Q: What does DFT (PBEsol) give for NbAs2 in C2/m (+3% biaxial strain in the (100) plane, other dimensions held)?
A: The E_strained − E_unstrained is 28.87 meV per atom and the mean in-plane normal stress in the tension-positive convention is 8.096 GPa.

Q: What does DFT (r2SCAN) give for ScAlPAs in R3m (+1% biaxial strain in the (11-20) plane)?
A: The E_strained − E_unstrained is 1.851 meV per atom and the mean in-plane normal stress in the tension-positive convention is 1.216 GPa.